gas-phase dissociation nPr → C2H4 + CH3, parent molecule: propyl radical
functional: B2GP-PLYP-D3(BJ)//ωB97X-D3(BJ)
remark: not checked against measurements
D_0: 0.97 eV

gas-phase bond fission of TaHCl2 yielding TaCl2 + H
functional: ωB97M-V//ωB97X-D3(BJ)
remark: not checked against measurements; a ground state's spin is unsure
D_0: 3.15 eV